Simulation summary

[r²SCAN] CuFe₅Hf₆ (Immm): mean Bader effective charge QB of Hf = 1.28 e, mean Bader effective charge QB of Fe = -1.32 e, mean Bader effective charge QB of Cu = -1.10 e
[r²SCAN] CSc₂Si₂Y₂ (I4/mmm): ε2^inter(3 eV) = 9.4, ε2^inter(5 eV) = 7.3
[r²SCAN] PtSZr₃ (Cmcm): Zr 4d partial density of states at the Fermi level per eV per Zr atom = 0.96, Pt 5d partial density of states at the Fermi level per eV per Pt atom = 0.29, S 3p partial density of states at the Fermi level per eV per S atom = 0.058
[r²SCAN] Ca₃Ga₄Ni₄ (I-43m): compression modulus = 87 GPa
[r²SCAN+U shifted to the HSE06 gap] BiMnO3 (Pnma): calculated energy difference ΔE (absorption onset minus band gap) = 0.54 eV, lowest photon energy with direct absorption coefficient α_dir ≥ 10 μm⁻¹ = 2.52 eV, coefficient of direct absorption for 589 nm light = 0.42 per μm, theoretical maximum power conversion efficiency of a 0.5 μm thick solar cell from direct absorption = 19.0 %
[r²SCAN+rVV10 shifted to the HSE06 gap] Br₆CaHoNa (P-31c) (remark: 4f levels left out): lowest photon energy with direct absorption coefficient α_dir ≥ 1 μm⁻¹ = 5.62 eV, calculated energy difference ΔE (absorption onset minus band gap) = 0.25 eV, lowest photon energy with direct absorption coefficient α_dir ≥ 10 μm⁻¹ = 5.79 eV, coefficient of direct absorption for 589 nm light = 0.00 per μm, theoretical maximum power conversion efficiency of a 0.5 μm thick solar cell from direct absorption = 0.0 %
[r²SCAN] AcCrH₈Na₂ (P-3m1): occupation n_1s per H atom = 1.3, normalized first moment of the occupied H 1s projected density of states about the VBM = -2.26 eV
[r²SCAN] GaIrNbNi (I-4m2): Fermi-level density of states g(EF) in the presence of SOC = 0.13 per eV per atom